harmonic transition-state theory on r2SCAN+rVV10//rev-vdW-DF2 run on cleavage of adsorbed cyclo[CH(SiI3)CHCHCHCH] into adsorbed cyclopentadienyl and adsorbed SiI3 on the Si-terminated NbSi2(10-12) surface (remark: the same calculation in rev-vdW-DF2 missed its lab check on barriers) finished: base-10 logarithm of the forward reaction rate constant in s⁻¹ at 200 °C = 3.3, base-10 logarithm of the forward reaction rate constant in s⁻¹ at 300 °C = 5.3, base-10 logarithm of the forward reaction rate constant in s⁻¹ at 400 °C = 6.6, log10 kb (s⁻¹ per site, unit coverages) at 300 °C = -1.7, log10 of the reaction probability per gas-surface collision at 300 °C = -0.4
harmonic transition-state theory on optB88-vdW//rev-vdW-DF2 run on *CCN → *C2 + *N on the Al/Rh-terminated RhAl(110) facet (remark: the same calculation in rev-vdW-DF2 missed its lab check on barriers) finished: base-10 logarithm of the forward reaction rate constant in s⁻¹ at 200 °C = -8.5, base-10 logarithm of the forward reaction rate constant in s⁻¹ at 300 °C = -4.9, base-10 logarithm of the forward reaction rate constant in s⁻¹ at 400 °C = -2.4, log10 kb (s⁻¹ per site, unit coverages) at 300 °C = -4.8
harmonic transition-state theory on rev-vdW-DF2 run on reaction RuO(tmm)* → RuO* + tmm* on Ru(10-11), tmm: trimethylenemethane (remark: this method missed its lab check on barriers; DFT didn't follow the whole path) finished: base-10 logarithm of the forward reaction rate constant in s⁻¹ at 200 °C = 6.3, base-10 logarithm of the forward reaction rate constant in s⁻¹ at 300 °C = 7.5, base-10 logarithm of the forward reaction rate constant in s⁻¹ at 400 °C = 8.3, log10 kb (s⁻¹ per site, unit coverages) at 300 °C = 8.2
harmonic transition-state theory on RPBE//rev-vdW-DF2 run on *Ir(CH2CHCH2)2 → *Ir(CH2CHCH2)(CH2CHCH) + *H on the Al/Ir-terminated IrAl(110) facet (remark: a bond is so stretched that an adsorbate may be little more than its pieces) finished: base-10 logarithm of the forward reaction rate constant in s⁻¹ at 200 °C = 12.1, base-10 logarithm of the forward reaction rate constant in s⁻¹ at 300 °C = 12.2, base-10 logarithm of the forward reaction rate constant in s⁻¹ at 400 °C = 12.3
harmonic transition-state theory on rev-vdW-DF2 run on the reaction MoH2Cp2* + H* → MoH2(Cp)* + CpH* on Si-terminated hexagonal MoSi2(10-11) (remark: this method missed its lab check on barriers; DFT didn't follow the whole path) finished: log10 of the site-normalized forward rate constant in s⁻¹ at unit coverages, 200 °C = 0.0, log10 of the site-normalized forward rate constant in s⁻¹ at unit coverages, 300 °C = 2.2, log10 of the site-normalized forward rate constant in s⁻¹ at unit coverages, 400 °C = 3.8, log10 kb (s⁻¹ per site, unit coverages) at 300 °C = -12.8
harmonic transition-state theory on r2SCAN+rVV10//rev-vdW-DF2 run on RhCl2* dissociation to RhCl* + Cl* on Cl/Rh(211) with an initial coverage of 3.7 Cl atoms/nm², 1.07 nm² cell (remark: the same calculation in rev-vdW-DF2 missed its lab check on clean surfaces' barriers; the slab's lower magnetic state isn't used) finished: base-10 logarithm of the forward reaction rate constant in s⁻¹ at 200 °C = 9.7, base-10 logarithm of the forward reaction rate constant in s⁻¹ at 300 °C = 10.2, base-10 logarithm of the forward reaction rate constant in s⁻¹ at 400 °C = 10.6, log10 kb (s⁻¹ per site, unit coverages) at 300 °C = 10.2
harmonic transition-state theory on optB88-vdW//rev-vdW-DF2 run on CCHCHCC* dissociation into CHCHC* and C2* on the Al/Sc-terminated Al3Sc(111) surface (remark: the same calculation in rev-vdW-DF2 missed its lab check on barriers; the surface itself rearranges) finished: base-10 logarithm of the forward reaction rate constant in s⁻¹ at 200 °C = 3.6, base-10 logarithm of the forward reaction rate constant in s⁻¹ at 300 °C = 5.1, base-10 logarithm of the forward reaction rate constant in s⁻¹ at 400 °C = 6.1, log10 kb (s⁻¹ per site, unit coverages) at 300 °C = 3.6
harmonic transition-state theory on RPBE//rev-vdW-DF2 run on reaction Mo(N(CH3)2)4* + H* → Mo(N(CH3)2)3* + HN(CH3)2* on Mo(110) precovered with 4.6 H per nm², 1.75 nm² cell (remark: may be too fast, as any rise to the separated fragments isn't counted) finished: log10 of the site-normalized forward rate constant in s⁻¹ at unit coverages, 200 °C = -2.8, log10 of the site-normalized forward rate constant in s⁻¹ at unit coverages, 300 °C = -0.1, log10 of the site-normalized forward rate constant in s⁻¹ at unit coverages, 400 °C = 1.9
harmonic transition-state theory on RPBE//rev-vdW-DF2 run on CH2NH_ads → CHNH_ads + H_ads on silicon-terminated CoSi2(111) finished: base-10 logarithm of the forward reaction rate constant in s⁻¹ at 200 °C = 4.5, base-10 logarithm of the forward reaction rate constant in s⁻¹ at 300 °C = 6.1, base-10 logarithm of the forward reaction rate constant in s⁻¹ at 400 °C = 7.2, log10 kb (s⁻¹ per site, unit coverages) at 300 °C = 6.5, log10 of the reaction probability per gas-surface collision at 300 °C = -4.7
harmonic transition-state theory on rev-vdW-DF2 run on reaction Mo(CH3NCH2)(N(CH3)2)* → Mo(N(CH3)2)* + CH3NCH2* on Si-terminated Mo3Si(110) (remark: this method missed its lab check on barriers) finished: base-10 logarithm of the forward reaction rate constant in s⁻¹ at 200 °C = 1.9, base-10 logarithm of the forward reaction rate constant in s⁻¹ at 300 °C = 4.0, base-10 logarithm of the forward reaction rate constant in s⁻¹ at 400 °C = 5.5, log10 kb (s⁻¹ per site, unit coverages) at 300 °C = 8.5
harmonic transition-state theory on r2SCAN+rVV10//rev-vdW-DF2 run on reaction Ir(hfac)* + O* → Ir(CF3C(O)CC(CF3)O)* + OH* on Ir(111), hfac: hexafluoroacetylacetonate (remark: the same calculation in rev-vdW-DF2 missed its lab check on barriers; the barrier may be too low, as DFT didn't follow the whole path) finished: log10 of the site-normalized forward rate constant in s⁻¹ at unit coverages, 200 °C = -4.9, log10 of the site-normalized forward rate constant in s⁻¹ at unit coverages, 300 °C = -1.8, log10 of the site-normalized forward rate constant in s⁻¹ at unit coverages, 400 °C = 0.3, log10 kb (s⁻¹ per site, unit coverages) at 300 °C = -2.2
harmonic transition-state theory on rev-vdW-DF2 run on CH2CC_ads → CHCC_ads + H_ads on silicon-terminated Mo5Si3(110) (remark: this method missed its lab check on barriers) finished: base-10 logarithm of the forward reaction rate constant in s⁻¹ at 200 °C = 3.4, base-10 logarithm of the forward reaction rate constant in s⁻¹ at 300 °C = 5.2, base-10 logarithm of the forward reaction rate constant in s⁻¹ at 400 °C = 6.4, log10 kb (s⁻¹ per site, unit coverages) at 300 °C = 5.0